Computed values

compound, system, method, remark, result
bulk SiGe (F-43m) in which 1.56% of the silicon sites are occupied by magnesium (impurity density 3.7×10²⁰ cm⁻³), "ordered alloy, neutral dopants in a periodic supercell, undoped r2SCAN lattice parameters, without SOC", r2SCAN, not checked against measurements; its carriers are neither clearly free nor bound; the valence band edge is ill-defined, "doping-induced energy shift of the lowest VBM sublevel, minority spin -0.290 eV; share of the valence-band-edge spectral weight in its lowest-energy split component (minority spin) 33 %; shift due to doping of the second-lowest minority-spin level arising from the splitting of the valence band maximum (VBM) 0.217 eV; minority-spin spectral weight of the second-lowest VBM sublevel 66 %"
3C-SiC (F-43m) with Mg on 6.25% of the Si sites (3.0×10²¹ cm⁻³), "periodic array of neutral dopants, at the undoped r2SCAN lattice, no spin-orbit coupling", HSE06 on r2SCAN geometries, not checked against measurements; its carriers are neither clearly free nor bound; the valence band edge is ill-defined, "doping-induced energy shift of the lowest VBM sublevel, minority spin -0.361 eV; share of the valence-band-edge spectral weight in its lowest-energy split component (minority spin) 56 %; shift due to doping of the second-lowest minority-spin level arising from the splitting of the valence band maximum (VBM) 1.103 eV; minority-spin spectral weight of the second-lowest VBM sublevel 40 %"
zirconium-doped 2H-MoSe2 (P63/mmc) at a doping level of 6.7×10²⁰ atoms/cm³ (4.17% Mo-site substitution), "layered bulk, neutral dopants in a periodic supercell, undoped r2SCAN+rVV10 lattice parameters, without SOC", r2SCAN on r2SCAN+rVV10 geometries, not checked against measurements, change in energy with doping of the lowest level arising from valence band edge splitting -0.545 eV; share of the valence-band-edge spectral weight in the lowest split level 11 %; valence band edge shift due to doping (second split component from the bottom) 0.109 eV; spectral weight of the second-lowest sublevel of the split valence band edge 87 %
AlAs (F-43m) with Si on 6.25% of the As sites (1.4×10²¹ cm⁻³), "periodic array of neutral dopants, at the undoped r2SCAN lattice, no spin-orbit coupling", TASK on r2SCAN geometries, not checked against measurements, change in energy with doping of the lowest level arising from valence band edge splitting -0.506 eV; share of the valence-band-edge spectral weight in the lowest split level 15 %; valence band edge shift due to doping (second split component from the bottom) 0.282 eV; spectral weight of the second-lowest sublevel of the split valence band edge 84 %